We ran HSE06 hybrid DFT on Cs2KCeF6 (space group Fm-3m) and found that its theoretical band gap is 3.69 eV.

We ran r2SCAN meta-GGA on monoclinic Nb₂VW₈ (space group #12) and found that its theoretical band gap is 0.00 eV.

When ZnWO4 (space group P2/c) is calculated with GW (G0W0 from r²SCAN), the theoretical band gap is 4.58 eV.

When EuRu2As2 (space group I4/mmm) is calculated with HSE06 hybrid DFT, the theoretical band gap is 0.00 eV.

We ran HSE06 hybrid DFT on Rb2YbCdAs2 (space group P-4m2) and found that its theoretical band gap is 0.99 eV.

We ran HSE06 hybrid DFT on Pt2Sn (space group Pnma) and found that its theoretical band gap is 0.00 eV.

When InAtBr (space group Cm) is calculated with HSE06 hybrid DFT, the theoretical band gap is 2.71 eV.

We ran HSE06 hybrid DFT on CsNaFeO3 (space group Cmcm) and found that its theoretical band gap is 1.58 eV.

When GdAsS (space group Pnma) is calculated with HSE06 hybrid DFT, the theoretical band gap is 0.00 eV.

We ran r²SCAN+rVV10 on triclinic C₁₁H₁₂Cl₃NO₃ (space group #2) and found that its theoretical band gap is 3.89 eV.

When tetragonal ThRu₂Si₂ (space group #139) is calculated with HSE06 hybrid DFT, the theoretical band gap is 0.00 eV.

We ran HSE06 hybrid DFT on monoclinic Pt₂TiS₆ (space group #12) and found that its theoretical band gap is 1.40 eV.

When K2ScNpTe4 (space group P2/m) is calculated with HSE06 hybrid DFT, the theoretical band gap is 1.44 eV.

When monoclinic CsLiMgS₂ (space group #12) is calculated with HSE06 hybrid DFT, the theoretical band gap is 4.30 eV.

When Li2TlAlO4 (space group I-42m) is calculated with HSE06 hybrid DFT, the theoretical band gap is 2.94 eV.

We ran HSE06 hybrid DFT on monoclinic K₆ICl₅ (space group #12) and found that its theoretical band gap is 5.67 eV.